Simulation summary

At the r2SCAN+rVV10 level, AgCuSr2Sb2 (P-6m2, #187) shows an electrons per atom (filled shells, Sb 5p) of 4.6 and a band centre from the valence band top (filled shells, Sb 5p) of -2.89 eV.
According to r2SCAN+rVV10, tetragonal silver iodide has an electrons per atom (filled shells, Ag 4d) of 9.9, a band centre from the valence band top (filled shells, Ag 4d) of -3.45 eV, an electrons per atom (filled shells, I 5p) of 5.4 and a band centre from the valence band top (filled shells, I 5p) of -2.48 eV.
According to DFT-r2SCAN, La2Pd9Al16 (Immm) has an electrons per atom (filled shells, Al 3p) of 2.1 and a band centre from the Fermi level (filled shells, Al 3p) of -3.65 eV.
According to DFT-r2SCAN, BiAu2Pd3 (P-3m1, #164) has an electrons per atom (filled shells, Bi 6p) of 3.1 and a band centre from the Fermi level (filled shells, Bi 6p) of -4.19 eV.
At the DFT-r2SCAN level, YIn(PO4)2 (I-4m2) shows an electrons per atom (filled shells, Y 4d) of 1.1, a band centre from the valence band top (filled shells, Y 4d) of -3.34 eV, an electrons per atom (filled shells, In 5s) of 0.5, a band centre from the valence band top (filled shells, In 5s) of -6.03 eV, an electrons per atom (filled shells, In 5p) of 0.7 and a band centre from the valence band top (filled shells, In 5p) of -4.57 eV.
At the r2SCAN+rVV10 level, K2CdZr(C2O4)4·8H2O (I-4) shows an electrons per atom (filled shells, H 1s) of 0.4, a band centre from the valence band top (filled shells, H 1s) of -6.27 eV, an electrons per atom (filled shells, C 2p) of 1.9, a band centre from the valence band top (filled shells, C 2p) of -6.41 eV, an electrons per atom (filled shells, O 2p) of 4.8 and a band centre from the valence band top (filled shells, O 2p) of -3.22 eV.
According to r2SCAN+U+rVV10, WPb2F8 (P-1, #2) has an electrons per atom (filled shells, F 2p) of 5.6 and a band centre from the valence band top (filled shells, F 2p) of -4.70 eV.
According to r2SCAN+U, Ti4CdCu3O12 (Im-3, #204) has an electrons per atom (filled shells, Cu 3d) of 9.2, a band centre from the valence band top (filled shells, Cu 3d) of -3.38 eV, an electrons per atom (filled shells, Cd 4d) of 10, a band centre from the valence band top (filled shells, Cd 4d) of -7.29 eV, an electrons per atom (filled shells, Ti 3d) of 1.9 and a band centre from the valence band top (filled shells, Ti 3d) of -3.64 eV.
According to DFT-r2SCAN, IrNiCo2Sc4 (R-3m, #166) has an electrons per atom (filled shells, Ir 5d) of 8.1 and a band centre from the Fermi level (filled shells, Ir 5d) of -2.94 eV.
According to DFT-r2SCAN, MoSCl (F-43m) has an electrons per atom (filled shells, Mo 4d) of 5.1, a band centre from the valence band top (filled shells, Mo 4d) of -2.80 eV, an electrons per atom (filled shells, S 3p) of 4.2, a band centre from the valence band top (filled shells, S 3p) of -3.84 eV, an electrons per atom (filled shells, Cl 3p) of 5.4 and a band centre from the valence band top (filled shells, Cl 3p) of -4.43 eV.
At the r2SCAN+rVV10 level, NaCsS (P4/nmm, #129) shows an electrons per atom (filled shells, Cs 5p) of 5.9, a band centre from the valence band top (filled shells, Cs 5p) of -8.25 eV, an electrons per atom (filled shells, S 3p) of 5.4 and a band centre from the valence band top (filled shells, S 3p) of -0.57 eV.
At the r2SCAN+rVV10 level, Y3CeCs4Se8 (R-3m, #166) shows an electrons per atom (filled shells, Se 4p) of 4.9 and a band centre from the valence band top (filled shells, Se 4p) of -2.84 eV.
According to DFT-r2SCAN, Ru4Mg17Y2 (I-42m, #121) has an electrons per atom (filled shells, Y 4d) of 2.6, a band centre from the Fermi level (filled shells, Y 4d) of -1.99 eV, an electrons per atom (filled shells, Ru 4d) of 8.2 and a band centre from the Fermi level (filled shells, Ru 4d) of -1.79 eV.
According to r2SCAN+rVV10, Rb3Ce2NdS6 (C2/m) has an electrons per atom (filled shells, S 3p) of 4.9 and a band centre from the valence band top (filled shells, S 3p) of -3.06 eV.
According to DFT-r2SCAN, In2SrGeSi (P3m1, #156) has an electrons per atom (filled shells, Ge 4p) of 3.3, a band centre from the Fermi level (filled shells, Ge 4p) of -2.52 eV, an electrons per atom (filled shells, Si 3p) of 3.3 and a band centre from the Fermi level (filled shells, Si 3p) of -2.64 eV.
At the DFT-r2SCAN level, Ni3InAs (Pbcm) shows an electrons per atom (filled shells, Ni 3d) of 8.9, a band centre from the Fermi level (filled shells, Ni 3d) of -2.04 eV, an electrons per atom (filled shells, In 5s) of 1.2, a band centre from the Fermi level (filled shells, In 5s) of -6.13 eV, an electrons per atom (filled shells, In 5p) of 2.2 and a band centre from the Fermi level (filled shells, In 5p) of -3.79 eV.
At the DFT-r2SCAN level, AuPd5Ca6 (Immm, #71) shows an electrons per atom (filled shells, Pd 4d) of 9.7, a band centre from the Fermi level (filled shells, Pd 4d) of -2.67 eV, an electrons per atom (filled shells, Au 5d) of 9.8 and a band centre from the Fermi level (filled shells, Au 5d) of -4.82 eV.
At the r2SCAN+rVV10 level, Cu2Bi2LaO4Te2 (I4/mmm, #139) shows an electrons per atom (filled shells, La 5d) of 1.1, a band centre from the Fermi level (filled shells, La 5d) of -4.28 eV, an electrons per atom (filled shells, La 4f) of 0.2, a band centre from the Fermi level (filled shells, La 4f) of -3.06 eV, an electrons per atom (filled shells, Bi 6s) of 1.7 and a band centre from the Fermi level (filled shells, Bi 6s) of -9.91 eV.
At the DFT-r2SCAN level, LaPd2Si3 (I4/mmm) shows an electrons per atom (filled shells, La 5d) of 2.3, a band centre from the Fermi level (filled shells, La 5d) of -2.64 eV, an electrons per atom (filled shells, La 4f) of 0.2, a band centre from the Fermi level (filled shells, La 4f) of -2.15 eV, an electrons per atom (filled shells, Pd 4d) of 9.2 and a band centre from the Fermi level (filled shells, Pd 4d) of -4.06 eV.
At the DFT-r2SCAN level, BeCdO2 (Pna21, #33) shows an electrons per atom (filled shells, Cd 4d) of 9.9, a band centre from the valence band top (filled shells, Cd 4d) of -6.64 eV, an electrons per atom (filled shells, O 2p) of 5.1 and a band centre from the valence band top (filled shells, O 2p) of -2.19 eV.
According to DFT-r2SCAN, Ag2ZrMg (Fm-3m, #225) has an electrons per atom (filled shells, Zr 4d) of 3.5, a band centre from the Fermi level (filled shells, Zr 4d) of -1.75 eV, an electrons per atom (filled shells, Ag 4d) of 9.7 and a band centre from the Fermi level (filled shells, Ag 4d) of -5.28 eV.
At the DFT-r2SCAN level, Zn3Pd2Ca2 (C2/m, #12) shows an electrons per atom (filled shells, Pd 4d) of 9.7, a band centre from the Fermi level (filled shells, Pd 4d) of -3.23 eV, an electrons per atom (filled shells, Zn 3d) of 10 and a band centre from the Fermi level (filled shells, Zn 3d) of -7.33 eV.
According to DFT-r2SCAN, CsB3O5F2H2 (P21/c, #14) has an electrons per atom (filled shells, O 2p) of 4.9, a band centre from the valence band top (filled shells, O 2p) of -2.62 eV, an electrons per atom (filled shells, F 2p) of 5.6 and a band centre from the valence band top (filled shells, F 2p) of -3.02 eV.
At the DFT-r2SCAN level, PtW4Ta5 (P4/mmm, #123) shows an electrons per atom (filled shells, Ta 5d) of 3.9, a band centre from the Fermi level (filled shells, Ta 5d) of -2.53 eV, an electrons per atom (filled shells, W 5d) of 5.0, a band centre from the Fermi level (filled shells, W 5d) of -2.23 eV, an electrons per atom (filled shells, Pt 5d) of 8.8 and a band centre from the Fermi level (filled shells, Pt 5d) of -4.57 eV.